{"formula": "CsPbH", "sg": "P21/m", "xc": "LMBJ", "hole mass (harmonic mean over directions) [m_e]": 1.618}
{"formula": "GaB2N2As", "sg": "Fmm2", "case": "on the lattice of AlB2N2As", "xc": "r2SCAN+rVV10", "remark": "doubtful", "hole mass (harmonic mean over directions) [m_e]": 0.828}
{"formula": "C10H14N4O3", "sg": "P-1", "xc": "PBEsol+D3(BJ)", "remark": "doubtful", "hole mass (harmonic mean over directions) [m_e]": 7.404}
{"formula": "Na2MgCl2Br2", "sg": "Cmmm", "xc": "DFT-HSE06", "remark": "doubtful", "hole mass (harmonic mean over directions) [m_e]": 1.825}
{"formula": "KGaSe2", "sg": "I-42d", "case": "on the lattice of KInSe2", "xc": "DFT-PBEsol", "hole mass (harmonic mean over directions) [m_e]": 0.592}
{"formula": "BaZrO3 (barium zirconate)", "sg": "I4/mcm", "case": "+2.25% shear strain between [100] and [001]", "xc": "DFT-r2SCAN", "remark": "doubtful", "hole mass (harmonic mean over directions) [m_e]": 1.397}
{"formula": "C4H7I2NS2", "sg": "Cc", "case": "at 5 GPa", "xc": "mBJ", "remark": "doubtful", "hole mass (harmonic mean over directions) [m_e]": 2.440}
{"formula": "Kr (krypton)", "sg": "Fm-3m", "case": "at 4 GPa", "xc": "DFT (LDA)", "hole mass (harmonic mean over directions) [m_e]": 0.937}
{"formula": "LaInWO6", "sg": "P312", "xc": "DFT-r2SCAN", "remark": "doubtful", "hole mass (harmonic mean over directions) [m_e]": 2.027}
{"formula": "Pb4Zn2Se5Te", "sg": "P3m1", "xc": "BEEF-vdW", "hole mass (harmonic mean over directions) [m_e]": 0.741}
{"formula": "Xe (xenon)", "sg": "Fm-3m", "case": "at 2 GPa", "xc": "GAM", "hole mass (harmonic mean over directions) [m_e]": 1.024}
{"formula": "GaAl4N5", "sg": "I4/m", "case": "-4.5% uniaxial strain along [100]", "xc": "mTASK", "hole mass (harmonic mean over directions) [m_e]": 0.553}
{"formula": "BaSrCa2Se8", "sg": "P422", "case": "on the lattice of BaSrCa2Te8", "xc": "DFT-r2SCAN", "hole mass (harmonic mean over directions) [m_e]": 0.579}
{"formula": "Ga2Al2P3Sb", "sg": "R3m", "xc": "MS2", "hole mass (harmonic mean over directions) [m_e]": 0.290}
{"formula": "Mg3Cd2HgSe6", "sg": "P3m1", "case": "at 2 GPa", "xc": "TASK", "hole mass (harmonic mean over directions) [m_e]": 0.460}
{"formula": "Ba2Mg2Sb3", "sg": "C2/m", "case": "+0.5% uniaxial strain along [001]", "xc": "DFT-PBEsol", "remark": "doubtful: the gap is so narrow that the bands may be inverted", "hole mass (harmonic mean over directions) [m_e]": 0.381}